r²SCAN gives the neutral Ru vacancy (VRu) in LaRu2Si2 [I4/mmm, No. 139] (Ru-rich) a defect formation energy of 2.7 eV. r²SCAN predicts that the neutral O vacancy (VO) in hexagonal CaAl2O4 (site 6c at 0.12 0.38 0.51, O-rich) has a defect formation energy of 6.5 eV. r²SCAN predicts that a neutral Sc vacancy in Sc3SeS3 [I4132] (Sc-rich) has a defect formation energy of 2.5 eV. r²SCAN+rVV10 predicts that the neutral S vacancy (VS) in tetragonal FeS (S-rich) has a defect formation energy of 3.9 eV.